DFT results

4H-silicon carbide, Te(C), 4H polytype, quasi-cubic (k) C site, charge +2, no free-carrier scattering, 1e20 defects/cm³ by PBEsol (partly with r²SCAN force constants) + T-matrix and Boltzmann transport (remark: the same calculation in r2SCAN missed its lab check on dopants that give free carriers; from a small supercell, whose images affect the defect strongly) => ⟨τph-def⁻¹⟩ at 2 THz (mass difference only) 1.9 ns⁻¹, ⟨τph-def⁻¹⟩ at 3 THz (mass difference only) 18 ns⁻¹, ⟨τph-def⁻¹⟩ at 4 THz (mass difference only) 170 ns⁻¹, ⟨τph-def⁻¹⟩ at 6 THz (mass difference only) 200 ns⁻¹, ⟨τph-def⁻¹⟩ at 8 THz (mass difference only) 67 ns⁻¹, ⟨τph-def⁻¹⟩ at 12 THz (mass difference only) 81 ns⁻¹